Simulation summary

InGaZnO4 (indium gallium zinc oxide) [P2/m], nearest-neighbor Mg_{Zn}–F_{O} pair, Ga and Zn ordered in rows, charge +1, on the O site with 1 Zn at 1.98 Å and 3 In at 2.15 to 2.17 Å, atom: Mg with 4 O at 1.94 to 2.10 Å and 1 F at 2.03 Å, part of the defect
functional: r²SCAN ΔSCF
remark: such values missed their lab check, which had only other elements; the frozen core may make Mg's shifts 10 to 20% too large
Mg 2p core-level binding energy shift relative to substitutional Mg on the Zn site in charge state 0: 0.58 eV
initial-state Mg 2p binding-energy shift with respect to the Mg_Zn defect with charge 0: 0.53 eV
Mg 2p XPS shift due to final-state effects (referenced to magnesium substituting for zinc in the 0 charge state): 0.05 eV

B1 magnesium monoxide, Ga_{Mg}, charge +1, atom: Mg with 6 O at 2.08 to 2.20 Å, 4.2 Å from the defect
functional: r²SCAN ΔSCF
remark: such values missed their lab check, which had only other elements; the frozen core may make Mg's shifts 10 to 20% too large
ΔEB(Mg 2p) relative to the perfect crystal: 0.44 eV
Mg 2p BE shift due to initial-state effects, relative to the perfect lattice: 0.45 eV
final-state contribution to the Mg 2p core-level shift relative to the perfect crystal: -0.01 eV

monoclinic zirconium(IV) oxide [P2_1/c], nearest-neighbor H_{i}–Mg_{Zr} pair, charge -1, atom: Mg with 7 O at 2.07 to 2.54 Å and 1 H at 2.11 Å, part of the defect
functional: HSE06 ΔSCF on r²SCAN geometries
remark: such values missed their lab check, which had only other elements; the frozen core may make Mg's shifts 10 to 20% too large
Mg 2p core-level binding energy shift relative to substitutional Mg on the Zr site in charge state -2: 0.31 eV

monoclinic gallium sesquioxide, nearest-neighbor V_{O}–Mg_{Ga} pair, charge +1, on the O site with 4 Ga at 1.87 to 2.08 Å and the Ga site with 6 O at 1.94 to 2.08 Å, atom: Mg with 5 O at 1.91 to 2.11 Å, part of the defect
functional: r²SCAN ΔSCF
remark: such values missed their lab check, which had only other elements; the frozen core may make Mg's shifts 10 to 20% too large
Mg 2p core-level binding energy shift relative to substitutional Mg on the Ga site in charge state -1: 1.04 eV
initial-state Mg 2p binding-energy shift with respect to the Mg_Ga defect with charge -1: 1.01 eV
Mg 2p XPS shift due to final-state effects (referenced to magnesium substituting for gallium in the -1 charge state): 0.03 eV

monoclinic hafnium(IV) oxide [P2_1/c], nearest-neighbor Mg_{Hf}–C_{O} pair, charge +2, on the O site with 3 Hf at 2.04 to 2.14 Å, atom: Mg with 6 O at 1.96 to 2.44 Å and 1 C at 2.34 Å, part of the defect
functional: PBEsol ΔSCF on r²SCAN geometries
remark: such values missed their lab check, which had only other elements; the frozen core may make Mg's shifts 10 to 20% too large
Mg 2p core-level binding energy shift relative to substitutional Mg on the Hf site in charge state -2: 1.10 eV

anatase titanium(IV) oxide [I4_1/amd], nearest-neighbor H_{i}–Mg_{Ti} pair, charge -1, atom: Mg with 6 O at 1.99 to 2.13 Å, part of the defect
functional: HSE06 ΔSCF on r²SCAN geometries
remark: such values missed their lab check, which had only other elements; the frozen core may make Mg's shifts 10 to 20% too large
Mg 2p core-level binding energy shift relative to substitutional Mg on the Ti site in charge state -2: 0.25 eV

alpha-Al2O3 [R-3c], C on Al's site next to Mg on Al's site, charge 0, atom: Mg with 6 O at 1.93 to 2.09 Å, part of the defect
functional: r²SCAN ΔSCF
remark: such values missed their lab check, which had only other elements; the frozen core may make Mg's shifts 10 to 20% too large
Mg 2p core-level binding energy shift relative to substitutional Mg on the Al site in charge state -1: 0.84 eV
initial-state Mg 2p binding-energy shift with respect to the Mg_Al defect with charge -1: 0.83 eV
Mg 2p XPS shift due to final-state effects (referenced to magnesium substituting for aluminum in the -1 charge state): 0.01 eV

wurtzite AlN [P63mc], Mg on Al's site next to interstitial H, charge 0, atom: Mg with 4 N at 2.01 to 2.13 Å, part of the defect
functional: HSE06 ΔSCF on r²SCAN geometries
remark: such values missed their lab check, which had only other elements; the frozen core may make Mg's shifts 10 to 20% too large
Mg 2p core-level binding energy shift relative to substitutional Mg on the Al site in charge state -1: 1.31 eV

alpha-quartz SiO2 [P3221], Mg on Si's site next to Mg on Si's site, charge 0, atom: Mg with 4 O at 1.89 to 2.27 Å, part of the defect
functional: HSE06 ΔSCF on r²SCAN geometries
remark: such values missed their lab check, which had only other elements; the frozen core may make Mg's shifts 10 to 20% too large
Mg 2p core-level binding energy shift relative to substitutional Mg on the Si site in charge state -2: 4.64 eV

β-Si3N4 [P63/m], Mg on Si's site next to interstitial H, charge -1, atom: Mg with 4 N at 1.91 to 2.03 Å, part of the defect
functional: r²SCAN ΔSCF
remark: such values missed their lab check, which had only other elements; the frozen core may make Mg's shifts 10 to 20% too large
Mg 2p core-level binding energy shift relative to substitutional Mg on the Si site in charge state -2: 0.93 eV
initial-state Mg 2p binding-energy shift with respect to the Mg_Si defect with charge -2: 0.92 eV
Mg 2p XPS shift due to final-state effects (referenced to magnesium substituting for silicon in the -2 charge state): 0.01 eV

wurtzite GaN [P63mc], Mg on Ga's site next to a vacancy of N, charge 0, atom: Mg with 3 N at 2.00 Å, part of the defect
functional: PBEsol ΔSCF on r²SCAN geometries
remark: such values missed their lab check, which had only other elements; the frozen core may make Mg's shifts 10 to 20% too large
Mg 2p core-level binding energy shift relative to substitutional Mg on the Ga site in charge state -1: 1.05 eV